Calculated properties

Formula & Symmetry & Functional & Formation energy [eV atom⁻¹] \\
\hline
tetragonal Cu$_3$Ta & P4/mmm, tetragonal & DFT (PBEsol) & 0.08 \\
cubic NbW$_3$ & Pm-3n, cubic & HSE06 hybrid DFT & 0.20 \\